DFT results

Task: estimate the HSE06 + SOC result for p-type carriers in monoclinic ordered Hg$_{0.5}$Zn$_{0.5}$Se in Cm, monoclinic.
Answer: Seebeck coefficient α for a doping density of 1e+18/cm³ at 300 K 410 uV/K, Seebeck coefficient α for a doping density of 1e+19/cm³ at 300 K 227 uV/K, Seebeck coefficient α for a doping density of 1e+20/cm³ at 300 K 107 uV/K and Seebeck coefficient α for a doping density of 1e+21/cm³ at 300 K 43 uV/K

Task: estimate the HSE06 result for monoclinic CsNH$_{2}$SO$_{3}$ in P2$_{1}$/c, monoclinic.
Answer: ion-clamped dielectric constant 2.31, optical index n 1.52, double refraction 0.016, reflectance R (hν < E$_{g}$) 0.043 and electronic polarizability 8.62 Å³ per formula unit